With collision-limit rate theory on PBE0-D3(BJ)//ωB97X-D3(BJ), we obtain for the vapor-phase ligand metathesis of ScHCl<sub>2</sub> with SiH<sub>4</sub> giving ScH<sub>2</sub>Cl and SiH<sub>3</sub>Cl (remark: not checked against measurements; no saddle was found, and the real rate may be far lower) a log10 of an upper limit on the rate constant (cm³ molecule⁻¹ s⁻¹) at 100 °C in the high-pressure limit of -28.7, a log10 of an upper limit on the rate constant (cm³ molecule⁻¹ s⁻¹) at 200 °C in the high-pressure limit of -24.4, a log10 of an upper limit on the rate constant (cm³ molecule⁻¹ s⁻¹) at 300 °C in the high-pressure limit of -21.6 and a log10 of an upper limit on the rate constant (cm³ molecule⁻¹ s⁻¹) at 400 °C in the high-pressure limit of -19.6.

Calculations on SiO<sub>2</sub> etching by aqueous HF<sub>2</sub>⁻ plus NH<sub>4</sub>⁺ (cluster Si(OSiH<sub>3</sub>)(OH)<sub>2</sub>-OH, Si-O bond broken) (3 further explicit waters, etchant at 1 mol/L, its parts already together, associative path) with LC-ωPBE-D3(BJ)/SMD//B3LYP-D4 (remark: this method missed its lab check) yield a Gibbs free energy barrier at 25 °C (largest rise from the reactants or any preceding minimum) of 47.7 kJ mol⁻¹ and a base-10 logarithm of the per-bond Eyring rate in s⁻¹ at 25 °C and a pre-associated etchant concentration of 1 mol L⁻¹ of 4.4.

With r²SCAN, we obtain for Si-site Ga at the C core of the vacancy-type Frank partial dislocation in hexagonal carborundum (space group P6<sub>3</sub>mc) (4H polytype, Burgers vector 1/4[0001], line along ⟨11-20⟩, fault plane (0001), lowest core structure found, one defect per 12.3 Å of line) (remark: this method missed its lab check in Si; the clean core has a lower form, which was corrected for) a defect–dislocation binding energy for q = -1, positive for attraction of 0.85 eV and a defect–dislocation binding energy for q = 0, positive for attraction of 1.98 eV.

With r²SCAN+rVV10//rev-vdW-DF2, we obtain for the decomposition of Si<sub>2</sub>H<sub>6</sub>* to SiH<sub>3</sub>SiH<sub>2</sub>* + H* over Co/Si-terminated CoSi(100) in the presence of coadsorbed CH<sub>2</sub>CHCH<sub>2</sub> (3.4 nm⁻²) (1.17 nm² cell) (remark: not checked against measurements; the layer rearranges into a higher form than its reference, and a lower one may exist; an adsorbed state may be short-lived; it may split as it lands; the slab's lower magnetic state isn't used) a reaction energy relative to isolated adsorbed species, without coadsorbate interactions of 0.06 eV.

With PBEsol ΔSCF on r²SCAN geometries, we obtain for chlorine incorporated on the oxygen sublattice adjacent to an oxygen vacancy in monoclinic zirconium(IV) oxide (space group P2<sub>1</sub>/c) (charge -1, on the O site with 3 Zr at 2.05 to 2.16 Å, atom: O with 4 Zr at 2.16 to 2.30 Å, 3.0 Å from the defect) (remark: such values missed their lab check) a ΔE<sub>B</sub>(O 1s) relative to the same site in the perfect lattice of -0.38 eV and an O 1s BE shift referenced to the mean over O sites in the pristine host of -0.16 eV.

Calculations on initially bare α-Al2O3(0001), after replacing 10.2 O per nm² by S (1.37 nm² cell) with r²SCAN+rVV10 (remark: a rebuilt layer, which a real surface needn't reach) yield an avg. Bader partial charge, added S on 3 Al of -1.57 e and a d_S-Al (avg.), added S bound to 3 Al of 2.325 Å.

With PBEsol, we obtain for the band of the antisymmetric C-H stretch of CH3 bonded to N (the 2nd highest in wavenumber of 3 such; 4 modes per cell) at the reacting site after the step N-H* + Hf(NMe2)4 → N-Hf(NMe2)3* + HNMe2 on β-Si<sub>3</sub>N<sub>4</sub>(10-10) with surface densities of 4.5 nm⁻² for NH<sub>2</sub> and 4.5 nm⁻² for NH (1.3 nm² cell) (remark: the product may have lower forms) a mean bond distance of the stretching bonds of 1.114 Å.

With optB88-vdW//rev-vdW-DF2, we obtain for the decomposition of MoI<sub>4</sub>* to MoI<sub>3</sub>* + I* over silicon-terminated tetragonal MoSi<sub>2</sub>(112) with preadsorbed molybdenum (19.4 atoms/nm²) (1.24 nm² cell) (remark: the same calculation in rev-vdW-DF2 missed its lab check on clean surfaces' barriers; the barrier may be too high, as the path starts above the reactants' lowest state; the surface itself rearranges; the layer rearranges into a lower form than its reference; only an estimate, as no saddle converged; further bonds break past the saddle) an E<sub>TS</sub> − E(gas-phase reactant) of -7.96 eV.